MnFeSSe, 2D slab, -2.4% uniaxial strain in its plane, at right angles to a shortest lattice vector by PBEsol (remark: doubtful) => lattice constant a 3.455 Å, lattice constant b 3.769 Å, mean distance to the nearest neighbour 2.214 Å, height between the outermost atoms 2.705 Å, shortest distance from S to its first shell of neighbours 2.161 Å, longest distance from S to its first shell of neighbours 2.199 Å